compound  symmetry  functional  result
CuRb₂Se₄V  Fddd, No. 70  r2SCAN+rVV10  mean electron mass 3.20 m_e
Ga₂Y₂Zn  P4/mbm, No. 127  r2SCAN  nearest neighbours (Ga–Ga) 2.60 Å; nearest neighbours (Zn–Ga) 2.70 Å; nearest neighbours (Y–Ga) 2.95 Å